Simulation summary

Calculations on a Zn atom (neighbours O at 1.90, 1.95 and 2.03 Å; nearest metal Zn at 2.66 Å; 2.04 Å from the defect) at an O vacancy (charge +1; the missing O was bonded to 1 In and 3 Zn; nearest metals Zn at 2.0 Å, Zn at 2.2 Å, In at 2.4 Å, Zn at 2.8 Å and Zn at 3.4 Å) in indium zinc oxide (amorphous, 1 In per 3 Zn) with LAK on r²SCAN geometries (remark: a learned potential made the glass; it may ionize in a larger cell; this form is never the stable one in HSE06) yield a s-channel spin population in the atom's projector augmented-wave sphere of 0.022 electrons, a p-electron spin moment of the atom within its PAW sphere of 0.024 electrons and a l = 2 spin population in the atom's PAW augmentation sphere of 0.029 electrons.
With HSE06 on r²SCAN geometries, we obtain for an O atom (neighbours Ga at 1.80 Å (which has 4 O), Ga at 1.89 Å (4 O), Ga at 2.22 Å (4 O); 2.21 Å from the defect) at an O vacancy (charge +1; the missing O was bonded to 3 Ga; nearest metals Ga at 1.5 Å, Ga at 1.8 Å, Ga at 2.3 Å, Ga at 3.2 Å and Ga at 3.3 Å) in a-Ga2O3 (remark: a learned potential made the glass; this form is never the stable one in HSE06) a s-channel spin population in the atom's projector augmented-wave sphere of 0.006 electrons and a p-electron spin moment of the atom within its PAW sphere of 0.054 electrons.
With DFT-r2SCAN, we obtain for a Zn atom (neighbours O at 1.93, 1.96, 2.02 and 2.19 Å; nearest metal In at 2.96 Å; 2.16 Å from the defect) at an O vacancy (charge +1; the missing O was bonded to 3 In and 1 Zn; nearest metals In at 2.1 Å, Zn at 2.2 Å, In at 2.2 Å, In at 2.6 Å and Ga at 3.3 Å) in amorphous In-Ga-Zn oxide (In:Ga:Zn = 2:1:1) (remark: a learned potential made the glass; it may ionize in a larger cell; this form is never the stable one in HSE06) a s-channel spin population in the atom's projector augmented-wave sphere of 0.009 electrons, a p-electron spin moment of the atom within its PAW sphere of 0.004 electrons and a l = 2 spin population in the atom's PAW augmentation sphere of 0.004 electrons.
Calculations on an In atom (neighbours O at 2.08, 2.09, 2.12, 2.28 and 2.38 Å; nearest metal In at 3.29 Å; 4.12 Å from the defect) at an O vacancy (charge +1; the missing O was bonded to 4 In; nearest metals In at 1.9 Å, In at 2.2 Å, In at 2.3 Å, In at 2.6 Å and In at 3.6 Å) in a-In2O3 with LAK on r²SCAN geometries (remark: a learned potential made the glass; it may ionize in a larger cell; this form is never the stable one in HSE06) yield a s-channel spin population in the atom's projector augmented-wave sphere of 0.006 electrons, a p-electron spin moment of the atom within its PAW sphere of 0.000 electrons and a l = 2 spin population in the atom's PAW augmentation sphere of 0.001 electrons.